When a C atom (bonded to 4 C) of intact adsorbed dicobalt hexacarbonyl tert-butylacetylene on 0.25 ML O(fcc)/Ir(111)-(2×2) (adsorbed at an areal density of 0.98/nm²) is calculated with PBEsol ΔSCF on r2SCAN+rVV10 geometries (remark: its lab check passed, but had no case like this; at best metastable, as a reacted form is lower), the EB(C 1s) (EF = 0, calibrated to one experimental line) is 285.09 eV. When the electron-attachment-induced cleavage of vapor-phase SbCl3(NH3) into neutral SbCl2(NH3) and the atomic chlorine anion is calculated with r2SCAN-D4//ωB97X-D3(BJ) (remark: not checked against measurements), the thermodynamic threshold energy at 0 K is -0.09 eV. When the aqueous cleavage of the Si-H bond of Si(OSiH3)3-H (a cluster model of silicon's native oxide) by water (helped by HF) (plus 3 explicit H2O, etchant conc. 1 M, proceeding associatively on a path other than the lowest found) is calculated with LC-ωPBE-D3(BJ)/SMD//B3LYP-D4 (remark: this method missed its lab check), the ΔG‡ at 25 °C (maximum rise in G from the reactants or any prior minimum) is 132.9 kJ mol⁻¹. When the recoil ejection of SiF3 from the surface of H-terminated Si(111) (one H per surface Si) after addition of 5.2 HF per nm² (surface-normal impulse toward the vacuum on all of SiF3, linked to the slab by 1 Si–Si bond, its Si located 1.13 Å below the uppermost atom, 1.15 nm² cell at 0 K) is calculated with PBEsol on r2SCAN geometries (remark: the same calculation in r2SCAN missed its lab check on differences between elements' cohesive energies), the unrelaxed removal energy of neutral SiF3 (all atoms fixed) is 3.48 eV. When the reaction MoCp2H2 → C10H11Mo* + H* (by C-H scission; MoCp2H2 = bis(cyclopentadienyl)dihydridomolybdenum) at a full inhibitor layer of acetic acid (bound by AcOH → C2H3O2* + ½ H2; 7.4 per nm²), less one molecule per cell, on pristine W(110) (in-plane cell area 1.48 nm², pressure of the gas 10 Pa) is calculated with transition-state theory on optB88-vdW//r2SCAN+rVV10 (remark: not checked against measurements; a higher saddle may lie on the way; with estimated vibrations), the Arrhenius Ea of the reaction from the adsorbed state at 250 °C is 3.25 eV, the log10 of the rate constant from the adsorbed state in s⁻¹ at 250 °C is -19.1 and the log10 of the reaction probability at 250 °C is -31.8. We ran CCSD(T)//ωB97X-D3(BJ) on the gas-phase dissociation MoMeF5 → MoMeF4 + F (remark: not checked against measurements; some of this molecule's thresholds have a large triples correction) and found that its ΔE_diss(0 K) is 3.21 eV. When the gas-phase oxygen transfer CoCp(CO) + N2O → CoOCp(CO) + N2 is calculated with PBE0-D3(BJ)//ωB97X-D3(BJ) (remark: the same calculation in ωB97M-V missed its lab check on transition metals' reaction enthalpies; a species has a lower, rearranged form), the reaction enthalpy ΔHr (298 K) is -91.3 kJ mol⁻¹. When gaseous Si(iPr)Cl (name: chloro(isopropyl)silicon) is calculated with ωB97M-V//ωB97X-D3(BJ) (remark: not checked against measurements), the adiabatic ionisation energy is 8.16 eV. We ran transition-state theory on ωB97M-V//r2SCAN+rVV10 on the reaction BuCCH → C6H9* + H* (by C-H scission, opening one of the surface's Si-N bonds; BuCCH = 1-hexyne) on amorphous Si3N4 with 4.3×10¹⁴ cm⁻² NH2 and 4.3×10¹⁴ cm⁻² NH (in-plane cell area 1.16 nm², pressure of the gas 10 Pa) (remark: r2SCAN+rVV10 missed its lab check on sticking probabilities; its edge-sharing tetrahedra may be unusually reactive; one patch of a glass that a learned potential made; the slab has a lower form) and found that its Arrhenius Ea of the reaction from the adsorbed state at 250 °C is 1.64 eV, its log10 of the rate constant from the adsorbed state in s⁻¹ at 250 °C is -3.7, its base-10 logarithm of the reverse rate coefficient in s⁻¹ at 250 °C is 0.4 and its log10 of the gross forward rate per site in s⁻¹ at 250 °C, not corrected for the reverse reaction is -9.5. When a Pd atom occupying an In lattice site in bixbyite In2O3 (No. 206) (In position of site symmetry S6, defect charge +1, defect density 1E20/cm³, electron-phonon scattering not included) is calculated with PBEsol (partly with r2SCAN force constants) + T-matrix and Boltzmann transport (remark: the same calculation in r2SCAN missed its lab check on dopants that give free carriers), the average phonon-defect relaxation rate 1/τ at 0.5 THz, mass mismatch only is 9.1e-05 ns⁻¹, the average phonon-defect relaxation rate 1/τ at 1 THz, mass mismatch only is 0.0015 ns⁻¹, the average phonon-defect relaxation rate 1/τ at 1.5 THz, mass mismatch only is 0.0084 ns⁻¹, the average phonon-defect relaxation rate 1/τ at 2 THz, mass mismatch only is 0.033 ns⁻¹, the average phonon-defect relaxation rate 1/τ at 3 THz, mass mismatch only is 0.61 ns⁻¹ and the average phonon-defect relaxation rate 1/τ at 4 THz, mass mismatch only is 0.60 ns⁻¹. We ran RPBE on r2SCAN geometries on an Au atom occupying a Ru lattice site in RuAl (No. 221) (remark: not checked against measurements) and found that its E_sol(Au), μ_Au = E_bulk(Au), μ_Ru = E_bulk(Ru) is -0.12 eV. We ran r2SCAN+rVV10 on a single Cu adatom at a close-packed step, with Co in every second site of its edge, of Cu(100) (remark: this method missed its lab check on barriers; the added element's arrangement is assumed) and found that its hopping activation energy on the upper side of the step, on the terrace is 0.620 eV, its hopping activation energy along the base of the step is 0.359 eV, its activation energy for hopping down over the step edge, starting at the upper edge is 0.883 eV, its ES barrier for descent by hopping, E_saddle(step) − E_saddle(terrace) is 0.284 eV, its interlayer diffusion barrier by the exchange (push-out) mechanism, from the upper step edge is 0.469 eV and its Ehrlich–Schwoebel barrier for exchange (step-descent saddle energy minus terrace saddle energy) is -0.130 eV. We ran scalar-relativistic PBE0 on a neutral Li atom interacting with a neutral Ru atom in vacuum (lowest electronic state found, relative to the separated-atom limit) (remark: not checked against measurements) and found that its pair potential V(r) at r = 0.8 Å is 61.12 eV, its pair potential V(r) at r = 0.9 Å is 37.25 eV, its pair potential V(r) at r = 1 Å is 22.61 eV, its pair potential V(r) at r = 1.1 Å is 13.76 eV, its pair potential V(r) at r = 1.2 Å is 8.494 eV and its pair potential V(r) at r = 1.3 Å is 5.396 eV. We ran PBE0-D3(BJ)//ωB97X-D3(BJ) on the unimolecular gas-phase decomposition of BF3(OH2) to BF3 + H2O (remark: not checked against measurements) and found that its ΔE_diss(0 K) is 0.31 eV. When the reaction MoH2(EtCp)2(g) + 7 N2H4(g) → Mo(s) + 14 HCN(g) + 17 H2(g) is calculated with RPBE//rev-vdW-DF2 (remark: this method missed its lab check, putting depositions too far uphill), the reaction energy from total electronic energies is 14.58 eV, the Gibbs free energy of reaction at 200 °C and 1 bar partial pressure of each gas is -5.37 eV, the Gibbs free energy of reaction at 300 °C and 1 bar partial pressure of each gas is -8.59 eV and the Gibbs free energy of reaction at 400 °C and 1 bar partial pressure of each gas is -11.86 eV. We ran r2SCAN+rVV10 on single Bi atom on unsupported graphene with a six-carbon pore, one hexagon in size, whose 6 pore-edge atoms are substituted by O (remark: this method missed its lab check) and found that its Eb at the lowest-energy site, relative to the free atom (positive = bound) is 0.22 eV, its energy at the most stable site relative to bulk Bi is 2.33 eV and its energy at the most stable site relative to an adatom on the pristine sheet is -0.04 eV. We ran HSE on a Pt atom occupying a Sn lattice site in alpha-SnO (No. 129) and found that its Pt–O nearest-neighbour bond length for charge 0 is 2.00 Å and its distance of the Pt atom from the lattice site, charge 0 is 0.94 Å. When a free-standing 1.29 nm thick (100) film of NiAl (Pm-3m) (9 atomic layers, both faces Al-terminated, with 6.1 H atoms/nm² adsorbed in an ordered layer on the top face, 300 K, current along [010]) is calculated with RPBE on rescaled r2SCAN geometries (remark: not checked against measurements), the width-normalized ballistic conductance at ΔEF = -0.2 eV is 14.0 G₀/nm, the width-normalized ballistic conductance at ΔEF = -0.1 eV is 14.3 G₀/nm, the width-normalized ballistic conductance at ΔEF = +0.1 eV is 13.9 G₀/nm and the width-normalized ballistic conductance at ΔEF = +0.2 eV is 13.6 G₀/nm. When one F atom replacing one O atom in amorphous In-Ga-Zn oxide (In:Ga:Zn atomic ratio 1:3:2) (original O-site coordination: 1 Ga + 3 Zn at 1.82, 1.99, 2.00 and 2.02 Å, respectively) is calculated with HSE06 (relaxed in HSE06) (remark: a learned potential made the glass; not checked against measurements; one site in one model), the reaction energy for filling the oxygen vacancy with ½F2 (charge state 0 → +1, Fermi level at the CBM, negative if favorable) is -4.20 eV and the reaction energy for filling the oxygen vacancy with ½F2 (charge state +2 → +1, Fermi level at the CBM, negative if favorable) is -4.64 eV. When the reaction triazole → C2H2N3* + H* (by N-H scission; triazole = 1,2,4-triazole) on amorphous Al2O3 with 7.2 OH per 100 Å² of surface (slab cell with a surface area of 1.11 nm²) is calculated with rev-vdW-DF2//r2SCAN+rVV10 (remark: not checked against measurements; one patch of a glass that a learned potential made; other bonds change too; the slab has a lower form), the reaction energy to the adsorbed products, relative to the separated reactants is -0.94 eV. When Li/P co-substituted wurtzite AlN with cation-site fractions of 4.17% Li and 4.17% P (no applied stress, one SQS realization with cell contents Al44Li2P2N48) is calculated with r2SCAN+rVV10, the density ρ is 3.244 g/cm3, the effective polar-mode frequency perpendicular to the c-axis is 660 1/cm and the effective frequency of polar phonons polarised along c is 600 1/cm. We ran DD-PBE0 on HSE06 geometries on a P atom occupying an O lattice site in rocksalt MgO (charge 0, spin 1/2, about D3d symmetry, nucleus: O with 6 Mg at 2.09 to 2.18 Å, 3.01 Å from the atom with the most spin, mean of 6 alike) and found that its isotropic ¹⁷O HFCC is -18.4 MHz, its oxygen-17 anisotropic hyperfine constant b, defined by A∥ = a + 2b is -6.43 MHz, its ¹⁷O quadrupolar coupling constant CQ is -0.54 MHz and its ∫(ρ↑ − ρ↓) dV over the atom's Voronoi cell is 0.039 electrons. When free-electron capture by gas-phase C4H2 with loss of neutral C2H to form C2H⁻ (parent molecule: butadiyne) is calculated with B2GP-PLYP-D3(BJ)//ωB97X-D3(BJ) (remark: not checked against measurements), the thermodynamic threshold energy at 0 K is 4.21 eV. We ran r2SCAN+rVV10 on Ni interstitial within a freestanding 2H-MoSe2 monolayer (remark: the same atoms are lower as another defect; not checked against measurements) and found that its E_form (neutral, fcc Ni reference) is 2.32 eV. When a polar o-phase (Pca21) Hf0.5Zr0.5O2 (101) film with 6 layers of metal ions and vacuum on both sides (c as the polar axis, Hf layers alternating with Zr layers, 37 Å² surface cell with 1 H⁺ bound to the negative side and 1 OH⁻ to the positive side) is calculated with HSE06 on r2SCAN+rVV10 geometries (remark: not checked against measurements; sensitive to the arrangement of H; the k-mesh can miss a band edge), the surface ionization energy at the positive end of the polarization is 6.93 eV, the ionization energy of the negative polar surface is 6.84 eV, the P+ surface electron affinity is 1.50 eV, the electron affinity of the negative polar surface is 1.41 eV and the calculated bandgap (counting any surface states) is 5.43 eV. When the aqueous cleavage of the Si-C bond of SiF3-CH2SiH3 (a cluster model of SiC or SiCO) by acid hydrolysis with H3O⁺ (3 further explicit waters, etchant at 1 mol/L, associative path) is calculated with LC-ωPBE-D3(BJ)/SMD//B3LYP-D4 (remark: this method missed its lab check; probably too high, as the hydronium must stay beside the bond), the ΔG‡ at 25 °C (maximum rise in G from the reactants or any prior minimum) is 180.9 kJ mol⁻¹ and the base-10 logarithm of the per-bond Eyring rate in s⁻¹ at 25 °C and an etchant concentration of 1 mol L⁻¹ is -18.9. We ran r2SCAN+rVV10 on Mo/1T-TiS2 monolayer with one upper-face S monovacancy (one Mo atom, no substrate) (landing site when arriving from above, periodic 47-atom sheet) and found that its adatom-side work function is 5.40 eV. We ran r²SCAN on an In atom (bonded to 6 O; 3.68 Å from the defect) at an O vacancy holding one H (charge +1; as H on metal; the missing O was bonded to 2 In and 2 Zn; nearest metals Zn at 1.8 Å, In at 2.2 Å, In at 2.4 Å, Zn at 2.6 Å and Zn at 3.0 Å) in amorphous In-Zn-O with In:Zn = 1:3 (remark: such values missed their lab check, which had only other elements; a learned potential made the glass) and found that its nuclear quadrupole interaction constant C_Q(¹¹⁵In) is 113 MHz and its η (EFG) is 0.49. When a vacancy of O in cubic Y2O3 (Ia-3) (charge -1, spin 1/2, about C1 symmetry, nucleus: Y with 6 O at 2.24 to 2.38 Å, 3.9 Å from the atom with the most spin) is calculated with HSE, the ∫(ρ↑ − ρ↓) dV over the atom's Voronoi cell is 0.088 electrons, the l = 0 projected spin population in the atom's PAW sphere is 0.003 electrons, the PAW-sphere p spin population of the atom is 0.013 electrons, the d-projected spin magnetization within the atom's PAW sphere is 0.043 electrons and the Nf↑ − Nf↓ in the atom's PAW sphere is 0.003 electrons. When an O vacancy near the interface of amorphous Al2O3 on amorphous In3GaZn2O8 (6.8 Å into the amorphous In3GaZn2O8 from interface 1, at a site bonded to 1 Ga + 1 In + 2 Zn) is calculated with HISS (remark: one site in one model; includes a wider rearrangement of the stack; not converged with the cell's size; an unsure charge correction; a lower structure may be missing; the same calculation in HSE06 missed its lab check), the effective correlation energy U_eff at charge state +1 is -0.67 eV. When gaseous BH(NH3) (name: amminehydridoboron) is calculated with B2GP-PLYP-D3(BJ)//ωB97X-D3(BJ) (remark: a ground state's spin is unsure), the ΔE(singlet → triplet) excluding zero-point energy is 0.19 eV. We ran PBE0-D3(BJ)/SMD//B3LYP-D4 on H3O⁺-assisted hydrolytic Si–C bond rupture in aqueous medium (Si(OH)3-CH2SiH3 cluster for SiC or SiCO) (with 2 extra water molecules treated explicitly, 1 mol L⁻¹ etchant, via a dissociative pathway) (remark: this method missed its lab check; the change with temperature is unreliable; probably too high, as the hydronium must stay beside the bond) and found that its base-10 logarithm of the per-bond Eyring rate in s⁻¹ at 80 °C and an etchant concentration of 1 mol L⁻¹ is -9.5 and its base-10 logarithm of the per-bond Eyring rate in s⁻¹ at 160 °C and an etchant concentration of 1 mol L⁻¹ is -6.9.